Within PBEsol, cubic SrTiO₃ (under uniaxial strain of +2.25% in the [111] direction) is found to have a strain energy of 4.887 meV/atom and an axial stress under uniaxial loading (tensile positive) of 6.114 GPa.
Within PBE+U, rhombohedral La₂PbTiO₆ [R3̄, rhombohedral] is found to have an elastic tensor component C13 of 36.62 GPa, an elastic tensor component C33 of 135.9 GPa, an elastic tensor component C44 of 32.85 GPa, a ν (Hill average) of 0.302, a longitudinal sound velocity v_l (polycrystalline) of 4.678 km/s and a transverse acoustic velocity v_T in polycrystalline form of 2.490 km/s.